First-principles data

When a Zr5Pb3/ZnS(001) Schottky contact is calculated with r2SCAN meta-GGA, the interface energy E_int is -0.28 J/m2.
When a cubic LiZn(111) contact on monoclinic Bi2O3(010) is calculated with r2SCAN+rVV10 with HSE06 band edges (remark: this method failed a lab check: a barrier's change between two metals on one substrate), the p-type SBH is 1.71 eV.
When face-centered cubic Al(111) on a hexagonal LaGa2(0001) substrate is calculated with r2SCAN+rVV10, the ideal work of separation is 2.14 J/m2, the smallest cross-interface atomic separation is 3.09 Å and the Φ(Al) − Φ(LaGa2) is 0.67 eV.
We ran r2SCAN with HSE06 band edges on a Ta2Se/ZnSe(001) Schottky contact (remark: this method failed its lab check) and found that its n-type SBH is 1.48 eV and its p-type SBH is 0.81 eV.
When an orthorhombic Sb2S3(100)/tetragonal PrOBr(001) stack is calculated with r2SCAN+rVV10 with HSE06 band edges (remark: 4f levels left out), the valence-band offset (Sb2S3 minus PrOBr) is 1.91 eV and the conduction-band offset (Sb2S3 minus PrOBr) is -1.69 eV.
We ran r2SCAN+rVV10 on monolayer MoSSe (Se side down) on TiSe2 and found that its work of adhesion W_adh for rigid separation is 0.285 J/m2, its vertical separation dz at the interface is 3.461 Å, its WF of the contact is 5.519 eV and its change in vacuum level upon adsorption of the 2D material is 0.545 eV.
We ran r2SCAN meta-GGA on the crystalline TiWN2–amorphous HfSiO4 interface, with 2 O/nm² at the interface (remark: a learned potential made the glass) and found that its work function of the separated electrode is 4.444 eV and its work of adhesion Wad for rigid separation is 2.120 J/m2.
When a HfOs/GaN(0001) Schottky contact is calculated with r2SCAN meta-GGA, the interface energy E_int is 1.51 J/m2.
When a HfGe/4H-SiC(0001) Schottky contact is calculated with r2SCAN meta-GGA, the interface energy E_int is 1.90 J/m2.
When the RuAl(110)/rhombohedral perovskite-type LaAlO3(10−14) interface is calculated with r2SCAN+rVV10 (remark: this method failed a lab check: a work of adhesion's change between two substrates), the ideal work of separation is 1.68 J/m2, the min(W_sep, 2γ_metal) is 1.68 J/m2 and the equilibrium contact angle is 112 degrees.
We ran r2SCAN with HSE06 band edges on TaSi2 on Si(001), with segregated Ge (remark: this method failed its lab check) and found that its n-type SBH is 0.56 eV and its p-type SBH is 0.56 eV.
When the crystalline Hf3WN4–amorphous Al2O3 interface, with 4.5 O/nm² at the interface is calculated with r2SCAN meta-GGA (remark: a learned potential made the glass), the work function of the separated electrode is 5.510 eV.
We ran r2SCAN+rVV10 on the Cd(0001)/ML GaSe junction and found that its work of adhesion W_adh for rigid separation is 0.338 J/m2, its vertical separation dz at the interface is 3.416 Å, its WF of the contact is 3.884 eV and its change in vacuum level upon adsorption of the 2D material is -0.044 eV.
When the Ge/Si(110) heterojunction with Tl on an interfacial Ge or Si site (incorporated dose: 0.8x10^14 at/cm2) is calculated with r2SCAN meta-GGA, the segregation energy relative to bulk silicon is -0.28 eV and the segregation energy relative to bulk germanium is 0.01 eV.
We ran r2SCAN meta-GGA on the crystalline Ta3TiC4–amorphous ZrO2 interface, with 4.5 O/nm² at the interface (remark: a learned potential made the glass; this method failed its lab check) and found that its effective metal work function is 3.743 eV.
When orthorhombic Mo2C(010) on an orthorhombic NiGe(001) substrate is calculated with r2SCAN+rVV10, the ideal work of separation is 3.35 J/m2, the smallest cross-interface atomic separation is 1.96 Å and the Φ(Mo2C) − Φ(NiGe) is -0.32 eV.
We ran r2SCAN+rVV10 with HSE06 band edges on a t-ZrO2(101)/α-GaGeTe(0001) stack and found that its valence-band offset (ZrO2 minus GaGeTe) is -3.17 eV and its conduction-band offset (ZrO2 minus GaGeTe) is 1.72 eV.
When amorphous Sc0.8Si0.2O1.6 on Ge is calculated with dielectric-dependent PBE0 (remark: a learned potential made the glass; this method failed its lab check), the calculated gate dielectric bandgap is 6.487 eV.
We ran r2SCAN meta-GGA on a Mg2Cu/Si(111) Schottky contact and found that its interface energy E_int is 0.65 J/m2.
We ran r2SCAN+rVV10 on P-6m2 WN(0001) on Pm-3m Ca3SnO(110) (remark: this method failed a lab check: work of separation) and found that its ideal work of separation is 3.31 J/m2.
We ran HSE06 hybrid DFT on Al in place of Si at the interface of NiSi(212) on Si(001) (1.69×10¹⁴ per cm²) (remark: a nearly equal site gives another shift; an idealized interface; the same calculation in r2SCAN failed its lab check) and found that its ΦBn is 0.81 eV and its hole barrier height is 0.34 eV.
When Ag(001) on MgF2(110) (rutile structure) is calculated with r2SCAN+rVV10 (remark: this method failed a lab check: a work of adhesion's change between two substrates), the ideal work of separation is 0.52 J/m2, the min(W_sep, 2γ_metal) is 0.52 J/m2 and the equilibrium contact angle is 127 degrees.
We ran dielectric-dependent PBE0 on Si with an amorphous Al0.7Y0.3O1.5 overlayer (remark: a learned potential made the glass; this method failed its lab check) and found that its calculated gate dielectric bandgap is 6.579 eV.
We ran r2SCAN with HSE06 band edges on a Ho/Ga2AsSb(001) Schottky contact (remark: this method failed a lab check: a barrier's change between two contacts on one III–V crystal; this method failed a lab check: a barrier's change between two nitrides or other such compounds on Si or Ge; 4f levels left out) and found that its n-type SBH is -0.11 eV and its p-type SBH is 0.53 eV.
We ran r2SCAN+rVV10 with HSE06 band edges on the 2D heterostructure ZrS2/WSe2 and found that its conduction-band offset (ZrS2 minus WSe2) is -1.423 eV.
When an anosovite-type Ta3N5(001)/layered hexagonal MgMoN2(0001) stack is calculated with r2SCAN+rVV10 with HSE06 band edges, the valence-band offset (Ta3N5 minus MgMoN2) is -1.77 eV and the conduction-band offset (Ta3N5 minus MgMoN2) is -0.82 eV.
When a trigonal Ag2F(01-11) contact on tetragonal MgF2(110) is calculated with r2SCAN+rVV10 with HSE06 band edges (remark: this method failed a lab check: a barrier's change between two metals on one substrate), the n-type SBH is 4.41 eV and the p-type SBH is 5.22 eV.
We ran r2SCAN+rVV10 with HSE06 band edges on a cubic CdS(100)/tetragonal AlInAs2(001) [zincblende (100)] stack, lattice match 4 (remark: not checked against measurements) and found that its valence-band offset (CdS minus AlInAs2) is -1.02 eV and its conduction-band offset (CdS minus AlInAs2) is -0.31 eV.
When a TaMoN/AlSb(001) Schottky contact is calculated with r2SCAN with HSE06 band edges (remark: this method failed its lab check), the n-type SBH is 1.11 eV and the p-type SBH is 0.46 eV.
When the W(110)/Hf-terminated orthorhombic perovskite-type SrHfO3(101) interface is calculated with r2SCAN+rVV10 with HSE06 band edges, the n-type SBH is 1.99 eV.
We ran r2SCAN+rVV10 on SiO2(100) (I-42d) on a ML WSe2 substrate (remark: an idealized interface; this method failed its lab check) and found that its frozen-ion A/C of the interface is 9.6 m²/F and its ΔEOT (frozen ions) is 3.3 Å.
We ran r2SCAN with HSE06 band edges on a TaNi2Ga/Si(110) Schottky contact (remark: this method failed its lab check) and found that its n-type SBH is 0.45 eV and its p-type SBH is 0.67 eV.